- TiNiP (titanium nickel phosphide) [P$\bar{6}$2m]: r2SCAN meta-GGA magnetic moment 0.1 μB/atom
- LiYS$_{2}$ (lithium yttrium sulfide) [R$\bar{3}$m]: r²SCAN+rVV10 magnetic moment 0.0 μB/atom
- MoO2(SeO3) [Cc]: r²SCAN+U magnetic moment 0.0 μB/atom
- Cs$_{2}$CuO$_{2}$ (cesium copper oxide) [Ibam]: r²SCAN+rVV10 (remark: the magnetic order is undecided) magnetic moment 0.2 μB/atom
- UHfN$_{2}$ (uranium hafnium nitride) [R$\bar{3}$m]: r2SCAN meta-GGA magnetic moment 0.5 μB/atom
- WS2 [R-3m]: r²SCAN+rVV10 magnetic moment 0.0 μB/atom
- LuMn4P2 [P42/mnm]: r2SCAN meta-GGA magnetic moment 0.0 μB/atom
- lithium chromate (Li$_{2}$CrO$_{4}$) [I$\bar{4}$2d]: DFT (PBE) magnetic moment 0.0 μB/atom
- intermetallic NiPd$_{2}$Bi$_{2}$ [P$\bar{6}$m2]: r2SCAN meta-GGA magnetic moment 0.0 μB/atom
- Li2BaTe2 [I4/mmm]: r²SCAN+rVV10 magnetic moment 0.0 μB/atom
- TiRb$_{2}$I$_{4}$Cl$_{2}$ [I4/mmm]: r2SCAN meta-GGA magnetic moment 0.0 μB/atom
- intermetallic LaEuMg [I4mm]: DFT (PBE) magnetic moment 0.0 μB/atom
- SnS$_{2}$O$_{7}$ [P2$_{1}$]: DFT (PBE) magnetic moment 0.0 μB/atom
- CrTeI [Pmma]: r²SCAN+rVV10 (remark: the magnetic order is undecided) magnetic moment 0.0 μB/atom
- Hf2Ta2O9 [P21/c]: r2SCAN meta-GGA magnetic moment 0.0 μB/atom
- CsRbO [P21/m]: r2SCAN meta-GGA magnetic moment 0.0 μB/atom
- Li3V7O10 [P1]: r²SCAN+U magnetic moment 0.1 μB/atom
- NaAlC$_{2}$O$_{6}$ [P$\bar{3}$1c]: r2SCAN meta-GGA magnetic moment 0.0 μB/atom
- KMn$_{2}$O$_{4}$H [P2$_{1}$/m]: r²SCAN+U+rVV10 magnetic moment 0.0 μB/atom
- KTlPo [F-43m]: DFT (PBE) magnetic moment 0.0 μB/atom
- TlBeF$_{3}$ (thallium beryllium fluoride) [Pnma]: DFT (PBE) magnetic moment 0.0 μB/atom
- intermetallic LiBa [Pm$\bar{3}$m]: r2SCAN meta-GGA magnetic moment 0.0 μB/atom
- Na$_{2}$TcO$_{4}$ (sodium technetium oxide) [Fd$\bar{3}$m]: r2SCAN meta-GGA magnetic moment 0.1 μB/atom
- MgNa$_{5}$SiAs [Pmmn]: DFT (PBE) magnetic moment 0.0 μB/atom